DFT results

β-Si3N4(10-10) (4.5 NH2/nm², 4.5 NH/nm²), intact adsorbed SiCl4, surface coverage 0.76 nm⁻² by r2SCAN on r2SCAN+rVV10 geometries → adsorbate-induced VL shift vs. the surface before adsorption 1.86 eV
pristine AlN (10-10) facet, intact adsorbed SiHCl3, surface coverage 1.08 nm⁻² by r2SCAN on r2SCAN+rVV10 geometries (remark: partly dissociated, with a bond stretched by over 18%; at best metastable, as a reacted form is lower) → adsorbate-induced VL shift vs. the surface before adsorption 0.50 eV
amorphous SiO2 with 4.1 F per nm², reacted CF2 (inserted into a surface Si-O bond), coverage 0.69 per nm² by r2SCAN on r2SCAN+rVV10 geometries (remark: one small patch, and a learned potential made the glass; the surface is metastable, as it has a lower form; other products may be lower) → adsorbate-induced VL shift vs. the surface before adsorption 0.13 eV
hydroxyl-covered monoclinic ZrO2(-111) with a bridging OH density of 4.5 × 10¹⁴ cm⁻², adsorbed product of the step (O)2Zr(NEtMe)2* + H2O → (O)2Zr(NEtMe)(OH)* + HNEtMe (earlier: Zr(NEtMe)4 binds at O-H and loses NEtMe as HNEtMe, then the grafted group loses NEtMe as HNEtMe to another O-H), surface coverage 0.75 nm⁻² by r2SCAN on r2SCAN+rVV10 geometries (remark: the product may have lower forms) → adsorbate-induced VL shift vs. the surface before adsorption -0.14 eV
bare (0001) surface of α-Al2O3, intact adsorbed BH3, surface coverage 0.73 nm⁻² by r2SCAN on r2SCAN+rVV10 geometries → adsorbate-induced VL shift vs. the surface before adsorption 0.20 eV
(NH2 + H)/Si(100)-(2×1) (one pair per dimer, all NH2 on one side of the row), intact adsorbed ClF3, surface coverage 0.85 nm⁻² by r2SCAN on r2SCAN+rVV10 geometries (remark: at best metastable, as a reacted form is lower) → adsorbate-induced VL shift vs. the surface before adsorption 0.59 eV
hydroxyl-covered monoclinic HfO2(001) with a bridging OH density of 7.6 × 10¹⁴ cm⁻², adsorbed product of the step O-H* + (O)2Hf(NEtMe)2* → (O)3Hf(NEtMe)* + HNEtMe (earlier: Hf(NEtMe)4 binds at O-H and loses NEtMe as HNEtMe, then the grafted group loses NEtMe as HNEtMe to another O-H), surface coverage 0.95 nm⁻² by r2SCAN on r2SCAN+rVV10 geometries (remark: the product may have lower forms) → adsorbate-induced VL shift vs. the surface before adsorption -0.55 eV
H/Ge(100)-(2×1) (1 ML, one H per dimer atom), adsorbed product of the step Ge-H* + SiCl4 → Ge-SiCl3* + HCl, surface coverage 0.78 nm⁻² by r2SCAN on r2SCAN+rVV10 geometries (remark: the product may have lower forms) → adsorbate-induced VL shift vs. the surface before adsorption 0.28 eV